Computed values

Task: estimate the PBEsol + non-self-consistent spin-orbit coupling on rescaled r²SCAN geometries result for a freestanding 1.43-nm-thick (112)-oriented thin film of diplatinum silicide [I4/mmm, no. 139] (7 atomic layers, 300 K, current along [1-10]) (remark: not checked against measurements).
Answer: width-normalized ballistic conductance at ΔE_F = -0.2 eV 5.85 G₀/nm, width-normalized ballistic conductance at ΔE_F = -0.1 eV 6.20 G₀/nm, width-normalized ballistic conductance at ΔE_F = +0.1 eV 6.29 G₀/nm and width-normalized ballistic conductance at ΔE_F = +0.2 eV 5.70 G₀/nm

Q: What does HSE06 give for the Ga_Si substitutional defect near the Si3N4/GaN interface, polar-face model (0.8 Å into the amorphous Si3N4 from interface 2, the N face, (000-1), of GaN against Si3N4, at a site bonded to 4 N) (remark: one site in one model; the glass itself may hold the carrier; this method missed its lab check)?
A: The energy of the 0/-1 transition level relative to the valence-band edge of GaN is 0.81 eV, the trap depth below the GaN conduction band edge, 0/-1 transition is 2.40 eV, the (0/-1) charge transition level above the a-Si3N4 VBM is 0.50 eV and the E_CBM(a-Si3N4) − ε(0/-1) is 3.94 eV.

Task: estimate the RPBE result for an Au monomer at a close-packed step on Ir(100) (remark: the same calculation in r2SCAN+rVV10 missed its lab check on barriers).
Answer: hopping activation energy on the upper side of the step, on the terrace 0.452 eV, activation energy for adatom hopping along the foot of the step 0.320 eV, step-descent barrier by hopping, from the upper step edge 0.540 eV and Ehrlich–Schwoebel barrier for hopping (step-descent saddle energy minus terrace saddle energy) 0.027 eV

Task: estimate the r²SCAN+rVV10//rev-vdW-DF2 result for CH3I adsorbed on the NiSi (010) facet terminated by nickel and silicon (b axis shortest, c axis longest) (remark: the same calculation in rev-vdW-DF2 missed its lab check on binding energies).
Answer: harmonic free energy of adsorption at 10 Pa and 200 °C 0.38 eV, harmonic free energy of adsorption at 10 Pa and 300 °C 0.60 eV and harmonic free energy of adsorption at 10 Pa and 400 °C 0.81 eV

Q: What does r2SCAN give for F trapped at a vacancy of W in WC [P-6m2] (F next to 2 W and 6 C) (remark: rough, from a coarse k-mesh)?
A: The relaxation volume ΔV_rel is 2.6 Å³.

Task: estimate the r2SCAN result for N_O-Vac_O in cuprous oxide [Pn-3m, no. 224] (charge -1, Cs but nearly C3v symmetry, atom: the defect's N, with 4 Cu as neighbours) (remark: the structure may be metastable in r2SCAN).
Answer: on-site IFC along the stiffest principal axis (rest of the lattice fixed) 22.5 eV/Å², on-site force constant along the intermediate principal axis (all other atoms fixed) 21.3 eV/Å² and on-site force constant along the softest direction (all other atoms fixed) 20.6 eV/Å²

Q: What does HISS give for a Sn_Y center in cubic yttrium oxide (on the Y site with 6 O neighbours at a mean 2.28 Å, net spin 0 μB at charge +1 and 1 μB at charge 0) (remark: one charge is never the lowest (negative U); the host also self-traps holes; such barriers missed their lab check, and real ones can be far lower)?
A: The classical barrier to hole trapping by the defect in charge state 0, from configuration-coordinate curves is 2.00 eV.

Q: What does r2SCAN give for an α-In2Se3-type monolayer of GaInSeTe2 (Te-Ga-Se-In-Te from the bottom) (relaxed from a polar start, fourfold metal below and sixfold above) (remark: not checked against measurements)?
A: The valence band maximum with respect to the top-surface vacuum level is -5.643 eV and the CBM energy referenced to the top-surface vacuum level is -4.922 eV.

Task: estimate the HSE06 result for O on N's site next to Ti on Al's site in wurtzite AlN [P63mc] (charge 0, spin 1, about Cs symmetry, nucleus: Al with 4 N at 1.84 to 1.91 Å, 3.15 Å from the atom with the most spin, mean of 2 alike) (remark: the sign means little, as η is near 1).
Answer: quadrupole coupling constant C_Q(²⁷Al) -3.44 MHz and asymmetry parameter η 0.99

Q: What does HSE06 give for interstitial Ru in trigonal Te [P3121] (with the pure elements as reservoirs) (remark: an unsure finite-size correction; a lower state may be missing; a hybrid suits this metal reservoir poorly; not checked against measurements)?
A: The equilibrium charge state for a mid-gap Fermi level is 1 e.

Q: What does r²SCAN+rVV10 give for the polar Pca2₁ phase of HfO2 with 6.25 cat.% Er and compensating vacancies on 1.56% of O sites ((001) film at +2% biaxial strain, one quasi-random Hf30Er2O63 cell)?
A: The mean polar shift of the anions from ideal fluorite positions is 0.253 angstrom.

Task: estimate the HSE06 on r²SCAN geometries result for Sc on Si's site at the C core of the 30° Shockley partial in SiC [F-43m] (Burgers vector 1/6⟨112⟩, line along ⟨110⟩, glide plane (111), core structure: glide set, with its core atoms paired along the line, one defect per 12.3 Å of line) (remark: the same calculation in r2SCAN missed its lab check in Si).
Answer: binding energy to the dislocation in charge state -1 (positive = attractive) 1.23 eV and binding energy to the dislocation in charge state 0 (positive = attractive) 1.76 eV

Q: What does PBEsol on r²SCAN geometries give for a Bi_Sc center in Sc-Al compound ScAl [Pm-3m, no. 221] (rich limits set by the pure elements or spontaneous vacancies, ignoring other compounds) (remark: not checked against measurements; may not be converged with the cell's size)?
A: The heat of solution of bulk bismuth at the Sc-rich limit is 2.15 eV and the heat of solution of bulk bismuth at the Al-rich limit is 1.21 eV.

Q: What does r2SCAN give for a Ga atom (bonded to 5 O at 1.86 to 2.04 Å) in amorphous Ga-Zn-O with Ga:Zn = 1:1 (defect-free, quenched sample 7) (remark: such values missed their lab check; a learned potential made the glass)?
A: The ⁷¹Ga quadrupole coupling C_Q (eQV_zz/h) is -11.8 MHz and the electric field gradient asymmetry parameter is 0.75.

Q: What does r2SCAN give for interstitial-type O defect near the boundary of non-crystalline HfO2 on non-crystalline Al2O3 (0.9 Å into the amorphous HfO2 from interface 1, bonded to 1 Hf + 1 O at charge +2, bonded to 2 Al + 1 Hf at charge -2) (remark: one site in one model; a metastable level in HSE06; includes a wider rearrangement of the stack; not converged with the cell's size; its depth differs with its charge; the same calculation in HSE06 missed its lab check)?
A: The (0/-1) charge transition level above the a-HfO2 VBM is 1.01 eV.

Task: estimate the harmonic transition-state theory on RPBE//rev-vdW-DF2 result for the reaction Al(CH3)3* → Al(CH3)2* + CH3* on Al-terminated γ-TiAl(110) precovered with 6.6 I per nm² (1.37 nm² cell) (remark: the saddle has no imaginary mode on a rigid slab; the surface itself rearranges; the layer rearranges into a higher form than its reference, and a lower one may exist; may include a further rebuilding of the surface; getting through the layer probably has a higher barrier; may be too fast, as any rise to the separated fragments isn't counted).
Answer: log₁₀ of the reaction probability per gas-surface collision at 300 °C, without blocking by the layer -36.3

Task: estimate the r²SCAN with HSE06 band edges result for Si on Zn's site in MgZn3Se4 [P-43m] (an ordered alloy, in the growth that favours it most, with chemical potentials relative to the elements of 0 eV for Si and -0.85 eV for Zn) (remark: not checked against measurements).
Answer: formation energy at the VBM for charge state +2 -1.42 eV, formation energy at the VBM for charge state 0 2.19 eV, formation energy at the VBM for charge state -1 5.13 eV and formation energy at the VBM for charge state -2 8.09 eV

Q: What does rev-vdW-DF2//r²SCAN+rVV10 give for the etch step CH2F2(g) → CH2F (on 1 La and 1 O) + F (on 3 La), with the surface's La-O formed (CH2F2 breaking its C-F bond) on clean hexagonal La2O3(0001) (1.20 nm² cell) (remark: not checked against measurements)?
A: The adsorption energy E_ads before reaction (negative = exothermic) is -0.34 eV and the relative energy of the product (separated reactants = 0) is -1.73 eV.

Task: estimate the PBEsol ΔSCF on r²SCAN+rVV10 geometries result for an N atom (in a molecule with no bond to the surface; bonded to 2 C and Hf; one of 4 alike) of intact adsorbed Hf(NEt2)4 on β-Si3N4(0001) with 6.0 NH2 and 6.0 NH per nm² (coverage 0.67 per nm²) (remark: its lab check passed, but had no case like this).
Answer: N 1s core ionization energy (relative to the vacuum level of the surface with no adsorbate, calibrated using one experimental peak) 402.02 eV and ΔE_B(N 1s) relative to the substrate line 1.47 eV

Q: What does r²SCAN+rVV10 give for a metal-ferroelectric-metal stack of (001)-oriented P4mm PbTiO3 and Ag(001) electrodes at zero bias (16 cation planes thick, ending in TiO2 below and PbO above, fcc Ag strained to fit the film, abrupt single-domain model, polarized toward the top interface, reached by spontaneous reversal from the opposite polarity) (remark: not checked against measurements; the electrode is strained by up to 5.0%)?
A: The mid-film strain along the film normal, referenced to bulk with identical in-plane lattice constants is -2.1 %.

Q: What does r²SCAN+rVV10 give for the reaction Si-H* + PO(OMe)3 → Si-PO(OMe)2* + MeOH (ligand exchange on a hydrogen-ended surface) on Si(100)-(2×1) with a monolayer of hydrogen (one H on every dimerized Si) (1.18 nm² cell) (remark: not checked against measurements)?
A: The adsorption energy E_ads of the reactant (negative = exothermic) is -0.49 eV, the E(separated products) − E(separated reactants) is 0.34 eV, the ΔE_rxn from separated reactants to products still adsorbed on the surface is 0.08 eV and the energy cost of releasing the product molecule from the surface into the gas phase is 0.26 eV.

Task: estimate the PBEsol on HSE06 geometries result for S_N-Vac_N in zinc-blende boron nitride (charge +1, spin 1/2, about Cs symmetry, nucleus: B with 3 N at 1.54 to 1.66 Å and 1 B at 2.00 Å, 2.71 Å from the atom with the most spin) (remark: a lower, rearranged state exists).
Answer: ¹¹B isotropic HFCC 69.0 MHz, axial part b of the boron-11 hyperfine tensor (where A∥ = a + 2b) 9.32 MHz, ¹¹B nuclear quadrupole coupling eQV_zz/h 0.74 MHz and spin density integrated over the atom's Voronoi cell 0.111 electrons

Q: What does r2SCAN give for an O atom (bonded to 2 In, 1 Ga and 1 Zn; 2.97 Å from the defect) at an O vacancy with one H 3.4 Å away (charge -1; as H on metal; the missing O was bonded to 3 In and 1 Zn; the metals nearest to the vacant site are Ga at 1.6 Å, In at 1.7 Å, In at 2.4 Å, Zn at 3.0 Å and In at 3.6 Å) in a-InGaZnO (In:Ga:Zn = 2:1:1) (remark: such values missed their lab check; a learned potential made the glass; metals trap two of the electrons, and in HSE06 such forms are almost never as stable as charge +1; the sign means little, as η is near 1)?
A: The ¹⁷O NMR quadrupolar coupling parameter C_Q is 1.70 MHz and the electric field gradient asymmetry parameter is 0.98.

Task: estimate the RPBE//rev-vdW-DF2 result for HfHCp adsorbed on Hf/N-terminated HfN(100) (remark: the same calculation in rev-vdW-DF2 missed its lab check).
Answer: formation energy with Hf(s), CH4(g) and H2(g) as reference states 5.54 eV